Calculated properties

compound, symmetry, case, functional, remark, result
ScLuAl2O6, P21/c, -, DFT (r2SCAN), -, formation energy per atom -3.40 eV/atom
SnGeTe2, Cm, +2.25% biaxial strain in the (001) plane, PET-OMat-S (machine-learned potential), -, atomic volume 31.6 Å3/atom
Zr3Si3N8, "R-3m, rhombohedral", -, PET-OMat-S+D3(BJ) (machine-learned potential), -, K0 219 GPa
MnNiSSe, "Pmc21, orthorhombic", "ε = +1% along [100], all other strain components zero", DFT (LDA), -, electronic density of states near the Fermi level (within about 0.2 eV) 0.426 states/eV per atom; electron spin polarization in an energy window around EF 78.62 %; maximum local spin moment 3.643 Bohr magnetons
VNbO4, "Cmmm, orthorhombic", +2% (001) biaxial strain, DFT (r2SCAN), -, d_max from V to its first coordination shell 2.082 angstrom; lattice strain Δd/d0 of the (001) planes -3.167 %
W3MoSe5Te3, Pm, -, MACE-MPA-0+D3(BJ) (machine-learned potential), -, atomic volume 22.1 Å3/atom
GeSiS4, I-4, +2.4% uniaxial strain along [110], WC, doubtful, hole effective mass (harmonic mean over directions) 1.140 m_0
TiSnS4, -, two-dimensional crystal, DFT-PBE, -, EA 6.34 eV
SnSiO4, Pmma, on the lattice of GeSiO4, DFT (r2SCAN), -, electron effective mass 0.62 m_0
TiVSi2, "Cmmm, orthorhombic", 4 GPa, LAK, doubtful, average Fermi velocity 3.922 10⁵ m/s
TlO4Cl, "F-43m, cubic", +2.25% (110) biaxial strain, DFT-PBE, without LO-TO splitting, highest Γ-point phonon frequency 996 1/cm
KLiCu2Te2, P-3m1, -, DFT-PBEsol, -, calculated band gap 0.81 eV
Pt3Pd3GeSi2, Amm2, -, rSCAN, -, atomic volume 14.8 Å3/atom
CdZn5Te6, P3m1, -, r2SCAN+rVV10, -, calculated minimum direct band gap 1.508 eV
Zn4GeSiO8, "I-4, tetragonal", -, DFT-PBEsol, -, electron effective mass 0.29 m_0
GaAlNSb, "Pmm2, orthorhombic", -, SCAN, doubtful: it includes the strain energy of another functional's geometry, formation energy per atom -0.21 eV/atom